Calculated properties

Zn3H2Cl4 (Fdd2) was studied in r2SCAN, where its crystal density equals 2.64 g/cm3, its energy above the convex hull of competing phases equals 54 meV atom⁻¹ and its cohesive energy per atom equals 2.45 eV atom⁻¹.

Within r2SCAN, Lu3Pt2AuIn3 (P-62m) (spin-restricted) is found to have an average volume per atom of 21.0 A^3/atom.